Calculated properties

We ran r²SCAN on orthorhombic RbLiMo₃O₁₀ (space group Pnma) and found that its conduction-band effective mass along b is 0.84 m0.
We ran r²SCAN on orthorhombic CaAu₂F₈ (space group Pnnm) and found that its conduction-band effective mass along c is 2.4 m0, its conduction-band effective mass along b is 19 m0 and its me* along a is 35 m0.
We ran r²SCAN+rVV10 on Rb2Ag2SiS4 (space group C2/c) and found that its effective electron mass at 8° to the ab-plane normal is 0.29 m0, its conduction-band effective mass along b is 0.42 m0 and its electron mass 8° off the a-axis is 0.46 m0.
We ran r²SCAN on tetragonal MgAs₂ (space group I4₁22) and found that its me* in the ab plane is 0.22 m0 and its conduction-band effective mass along c is 0.13 m0.